Computed values

[r2SCAN+rVV10] Co_n cluster (n = 3) on Si(100)-(2×1) precovered with one OH + H pair per dimer, all OH on a single side of the dimer row, lowest-energy configuration found, surface reaction allowed (remark: this method missed its lab check; may include a change of the surface itself; an atom lies within the surface; the lowest form lies wholly beneath the top layer; it reacts with the surface, and a lower structure may well be missing; the reference is hcp Co, though this method puts fcc lower): E_form per atom (vs. bulk metal) = 1.19 eV